Computed values

At the GW (G0W0 from PBE) level, GeSi5C6 (P31m) (+1% biaxial strain in the (10-10) plane) shows a calculated minimum direct band gap of 3.088 eV.